## an adatom of Fe on free-standing monolayer 2H-WS2
r2SCAN+rVV10+SOC results
remark: such values missed their lab check
(+/0) defect level above the top of the valence band: 0.79 eV
donor ionization energy (+/0): 0.92 eV
defect level ε(+1/0) with respect to the vacuum level: -4.93 eV

## amorphous In-Ga-Zn oxide (In:Ga:Zn = 4:1:1), In atom (neighbours O at 2.11, 2.13, 2.15, 2.18 and 2.19 Å; nearest metal In at 3.01 Å; 2.7 Å from the defect) at an O vacancy (charge +1; the missing O was bonded to 3 In; nearest metals In at 1.8 Å, In at 2.3 Å, In at 2.7 Å, In at 3.8 Å and In at 3.9 Å)
HSE06 on r2SCAN geometries results
remark: a learned potential made the glass; it may ionize in a larger cell; this form is never the stable one in HSE06
spin-up minus spin-down s-electron count in the atomic PAW sphere: 0.007 electrons
np↑ − np↓ within the atomic PAW sphere: 0.005 electrons
l = 2 spin population in the atom's PAW augmentation sphere: 0.002 electrons

## rhombohedral LaAlO3 (space group R-3c), Cu on Al's site, in its lowest form at each charge
DD-r2SCAN results
remark: rough, as the host's stress is far from linear; the supercell may bias an open shell's anisotropy; not checked against measurements
lowest eigenvalue of the elastic dipole tensor in charge state -1, with the Fermi level at the VBM (positive for lattice expansion): 9.0 eV
intermediate principal value of the elastic dipole tensor (positive = expansive) for charge state -1, Fermi level at the VBM: 11.5 eV
maximum eigenvalue of the elastic dipole tensor Pij for q = -1 and EF = E_VBM (positive = expansive): 12.4 eV

## amorphous In-Ga-Zn oxide (In:Ga:Zn = 3:1:2), O atom (of a hydroxyl; neighbours In at 2.14 Å (which has 6 O), In at 2.19 Å (6 O); H at 0.979 Å; 0.98 Å from the defect) at interstitial H (charge -1; as a hydroxyl; nearest metals Zn at 2.2 Å, In at 2.4 Å, In at 2.6 Å, In at 2.7 Å and Ga at 3.0 Å)
LAK on r2SCAN geometries results
remark: such values missed their lab check; a learned potential made the glass; metals trap two of the electrons, and in HSE06 such forms are almost never as stable as charge +1; the sign means little, as η is near 1
C_Q(¹⁷O): -5.97 MHz
EFG asymmetry parameter η: 0.78